Al$_{3}$P$_{2}$N, ultrathin sheet by PBEsol -> mean distance to the nearest neighbour 1.958 Å, height between the outermost atoms 0.000 Å, lattice constant a 6.302 Å, mean distance from the Al site to its first shell of neighbours 1.805 Å
Sc$_{3}$B$_{2}$N$_{5}$ (I4/mmm) by PET-OMAD-S (machine-learned potential) (remark: without LO-TO splitting) -> top optical phonon 910 cm-1
La3Co4Si4 (Immm) by PBE -> largest spin moment on one atom 0.310 μB
BaSrHf2O6 (P4/mmm) by PW91 -> volume 14.5 Å³/atom
GeCO$_{4}$ (P2) by WC -> mean electron mass 0.65 m_e
ZnCdMg$_{2}$Se$_{4}$ (Pm), ε_[100] = +2%, uniaxial by r2SCAN+D3(BJ) -> theoretical band gap 2.09 eV
ScGe$_{2}$SbSe$_{5}$ (P3m1) by HSE06 -> theoretical smallest direct gap 0.982 eV
delta-WN (P-6m2) by revPBE -> density of states within about 0.2 eV of the Fermi level 0.530 states/eV per atom, mean Fermi velocity 6.862 10⁵ m/s